{"compound": "one P adatom on the clean monoclinic HfO2(-111) surface", "method": "HSE06+D3(BJ)//r2SCAN+rVV10", "remark": "not checked against measurements", "adsorption energy from the free atom (negative if bound) [eV]": -2.142}
{"compound": "dangling bond of As3≡Ga• type near the In0.5Ga0.5As(110)/Al2O3 interface", "system": "1.2 Å into the In0.5Ga0.5As from interface 1, the upper (110) face of In0.5Ga0.5As against Al2O3, total charge 0, reaction: Ga• + H2 → Ga-H + H", "method": "r2SCAN+rVV10", "remark": "one path at one site in one model; the released atom ends up bonded, not free; not checked against measurements", "energy of the initial state relative to the neutral dangling bond alone and H2 in the gas [eV]": 0.10, "energy of the transition state relative to the neutral dangling bond alone and H2 in the gas [eV]": 0.69}
{"compound": "bare (110) face of GaAs with −3.0% strain parallel to the surface", "system": "reaction AsH3(g) → AsH2* + H* (dissociative adsorption; AsH2 goes to the Ga atom and H to the As atom) at two bonded surface atoms (bare Ga and bare As), 1.27 nm² simulation cell", "method": "HSE06-D3(BJ)//r2SCAN+rVV10", "remark": "not checked against measurements", "adsorption energy before reaction (negative if bound) [eV]": -0.82, "reaction energy (from the separated reactants to the product) [eV]": -0.26, "reaction energy (from the separated reactants to the product, at the best site found) [eV]": -0.88}
{"compound": "tetragonal BaTiO3(001) thin film (space group P4mm) with platinum (001) top and bottom electrodes shorted together", "system": "25 cation monolayers, BaO terminal planes, fcc Pt electrodes at the film's in-plane lattice, atomically sharp monodomain model, planes counted starting at the interface from which P points away", "method": "r2SCAN+rVV10", "remark": "not checked against measurements", "out-of-plane polar cation-anion offset in cation plane 13 [Å]": 0.14, "out-of-plane polar cation-anion offset in cation plane 14 [Å]": 0.16, "out-of-plane polar cation-anion offset in cation plane 15 [Å]": 0.14, "out-of-plane polar cation-anion offset in cation plane 16 [Å]": 0.15, "out-of-plane polar cation-anion offset in cation plane 17 [Å]": 0.14, "out-of-plane polar cation-anion offset in cation plane 18 [Å]": 0.15}
{"compound": "ZnInGaO4", "space_group": "R3m, #160", "system": "boron-for-zinc substitution, ordered model, q = +1, n_def = 1×10²⁰ cm⁻³, without phonon-carrier scattering", "method": "HSE06 (partly with r2SCAN force constants) + T-matrix and Boltzmann transport", "remark": "the same calculation in r2SCAN missed its lab check on dopants that give free carriers; the defect's scattering is probably a little low; the real, disordered material conducts heat much less well", "mean phonon-defect scattering rate from the force-constant change alone (0.5 THz) [ns⁻¹]": 0.037, "mean phonon-defect scattering rate from the force-constant change alone (1 THz) [ns⁻¹]": 0.96}
{"compound": "a-InZnO (In:Zn = 1:2)", "system": "O atom (neighbours Zn at 2.00 Å (which has 4 O), In at 2.12 Å (5 O), In at 2.17 Å (5 O), In at 2.42 Å (6 O); 2.68 Å from the defect) at an O vacancy (charge +2; the missing O was bonded to 2 In and 2 Zn; nearest metals Zn at 2.2 Å, Zn at 2.7 Å, In at 2.8 Å, In at 3.0 Å and Zn at 3.1 Å)", "method": "r2SCAN with half a core hole", "remark": "such values missed their lab check; a learned potential made the glass", "shift of the onset of the O K-edge absorption (relative to the same atom without the defect) [eV]": 0.14, "shift of the centroid of the O K-edge absorption (relative to the same atom without the defect) [eV]": 0.16}
{"compound": "amorphous SiC:H with a hydrogen content of 42 at.% (simulation cell Si40C44H60)", "system": "reaction Si-H + H2S → Si-SH + H2 of one molecule with one Si-H bond, one 1.5 Å bond chosen for a low-energy saddle point, first coordination shell 1 H + 3 C around the attacked Si and 1 Si around the leaving H", "method": "transition-state theory on r2SCAN+rVV10", "remark": "not checked against measurements; the glass is a bond-switching model; may be several orders of magnitude too high; no tunnelling or back reaction", "log10 of the rate constant in s⁻¹ (once the molecule is beside the bond, 25 °C)": -12.0, "log10 of the rate per bond in s⁻¹ (in equilibrium with the gas at 1 bar, 25 °C)": -19.5}
{"compound": "a-GaZnO (Ga:Zn = 2:1)", "system": "O atom (bonded to 3 Ga; 3.84 Å from the defect) at an O vacancy (charge 0; the missing O was bonded to 2 Ga and 1 Zn; nearest metals Ga at 1.4 Å, Ga at 1.7 Å, Zn at 2.1 Å, Ga at 3.5 Å and Ga at 3.8 Å)", "method": "r²SCAN", "remark": "not checked against measurements; a learned potential made the glass; with the core hole its sign may differ", "initial-state O 1s binding-energy shift (relative to its element's mean in the defect-free film) [eV]": 0.63, "initial-state O 1s binding-energy shift (relative to the same atom without the defect) [eV]": 0.00}
{"compound": "cubic SrTiO3 (Pm-3m) with F on 2.08% of the O sites (1.0×10²¹ cm⁻³)", "system": "periodic array of neutral dopants, at the undoped r2SCAN lattice, no spin-orbit coupling", "method": "r²SCAN", "remark": "not checked against measurements; forms that distort the whole host were lower", "Fermi level above the conduction band edge [eV]": 0.150}
{"compound": "a Ge dangling bond (backed by three Ge) with B in place of the Ge near the interface of HfO2 on Ge(001)", "system": "0.6 Å into the Ge from interface 2, the lower (001) face of Ge against HfO2", "method": "TASK", "remark": "one site in one model; one charge is only metastable; the same calculation in HSE06 missed its lab check", "transition level above valence band of Ge (-1/-2) [eV]": 1.08}
{"compound": "α-cristobalite SiO2(101) with a single-silanol density of 4.9 nm⁻²", "system": "reaction O-Zr(C5H5)(OH)2* + H2O → O-Zr(OH)3* + CpH (co-reactant's ligand exchange; following O-H* + ZrCp(NMe2)3 → O-Zr(C5H5)(NMe2)2* + HNMe2 and then O-Zr(C5H5)(NMe2)2* + H2O → O-Zr(C5H5)(NMe2)(OH)* + HNMe2 and then O-Zr(C5H5)(NMe2)(OH)* + H2O → O-Zr(C5H5)(OH)2* + HNMe2; the grafted Zr is bonded to one O of the surface), computational cell spanning 1.63 nm^2", "method": "transition-state theory on HSE06-D3(BJ)//r2SCAN+rVV10", "remark": "r2SCAN+rVV10 missed its lab check on barriers; a higher saddle may lie on the way; a lower path may exist", "log10 of the rate of crossing the barrier in s⁻¹ (from the gas at 1 Torr, per free site, 100 °C)": -3.6, "log10 of the rate of crossing the barrier in s⁻¹ (from the gas at 1 Torr, per free site, 200 °C)": -2.4, "log10 of the rate of crossing the barrier in s⁻¹ (from the gas at 1 Torr, per free site, 300 °C)": -1.6, "log10 of the rate of crossing the barrier in s⁻¹ (from the gas at 1 Torr, per free site, 400 °C)": -1.0, "log10 of the rate constant of crossing the barrier in s⁻¹ (from the adsorbed state, 100 °C)": -1.0, "log10 of the rate constant of crossing the barrier in s⁻¹ (from the adsorbed state, 200 °C)": 2.0}
{"compound": "hafnon (HfSiO4)", "system": "lanthanum–lanthanum defect pair (La_Hf–La_Hf), charge 0, spin 1, about C1 symmetry, nucleus: La with 8 O at 2.26 to 2.48 Å, part of the defect, 4.83 Å from the atom with the most spin", "method": "r2SCAN on HSE06 geometries", "remark": "the defect's images may have set the spin's place", "net spin on the atom (in its Voronoi cell) [electrons]": 0.017}